With PET-OMat-S (machine-learned potential), we obtain for an In dopant on a Nb site in SnNbS4 (P3m1, #156) (site fraction 1/4) (remark: doubtful: it includes the strain energy of another functional's geometry) a substitution energy of 1.74 eV.
Calculations on a Te dopant on an As site in Al4P3As (Amm2, #38) (biaxial ε∥ = -1.2% on (001), doping level 1/4) with PET-OMat-S (machine-learned potential) yield a substitution energy of 0.75 eV.
Calculations on Bi substituting for Se (site 4 of 10) in Cd8Zn3HgS2Se10 (P1) (1 in 10) with AM05 (remark: doubtful: it includes the strain energy of another functional's geometry) yield a substitution energy of 2.27 eV.
Calculations on a Bi dopant on a Ge site (site 10 of 11) in SnGe11 (P3m1, #156) (site fraction 1/44) with PBE (remark: doubtful) yield a substitution energy of 0.65 eV.
Calculations on Sn substituting for Sb in Na3SbSeS3 (R3m) (1 in 4) with PW91 (remark: doubtful: it includes the strain energy of another functional's geometry) yield a substitution energy of 0.03 eV.
With PBE, we obtain for an Ir dopant on a Co site (site 1 of 3) in RuCo5Al6 (P4/mmm, #123) (site fraction 1/10) a substitution energy of -0.71 eV.
With PET-OMAD-S+D3(BJ) (machine-learned potential), we obtain for a Te dopant on a S site (site 1 of 5) in Cd4Hg2S5Se (Cm, #8) (site fraction 1/15) a substitution energy of 0.83 eV.
Calculations on a Ga dopant on a Zn site in MgCd2ZnS4 (P3m1, #156) (site fraction 1/4) with PBEsol yield a substitution energy of 1.10 eV.
Calculations on Ta substituting for Zr in C16 Zr2Ni (I4/mcm) (1 in 16) with r²SCAN (remark: doubtful: it includes the strain energy of another functional's geometry) yield a substitution energy of 0.36 eV.
Calculations on a Ga dopant on a Zn site (site 2 of 2) in Cd2HgZn2S5 (R3m, #160) (site fraction 1/8) with MACE-MPA-0 (machine-learned potential) yield a substitution energy of 0.55 eV.
With r²SCAN, we obtain for a Li dopant on a Mg site in MgAg2 (Immm, #71) (site fraction 1/9) (remark: doubtful: it includes the strain energy of another functional's geometry) a substitution energy of 0.06 eV.
With PBEsol, we obtain for an As dopant on a Se site in Mg4SeTe3 (P-4m2, #115) (site fraction 1/4) a substitution energy of 2.63 eV.